crystal	space group	functional	result
Al2Hf5N3	R-3m	DFT-r2SCAN	enthalpy of formation -1.31 eV per atom
tungsten mononitride (10-12)/zinc indium selenide (100) stack, fit 2	-	r²SCAN+rVV10	closest atomic contact across the interface 2.50 Å; potential step due to the interface dipole -1.27 eV